Calculated properties

Task: estimate the HSE06 ΔSCF on r²SCAN+rVV10 geometries result for a C atom (bonded to 3 H and Al; one of 2 alike) of intact adsorbed AlMe2Cl on α-cristobalite SiO2(101) with 4.9 F per nm² (coverage 0.61 per nm²) (remark: not checked against measurements).
Answer: core-level C 1s binding-energy shift (relative to C bonded to 3 H and Al in gaseous AlMe2Cl) -0.81 eV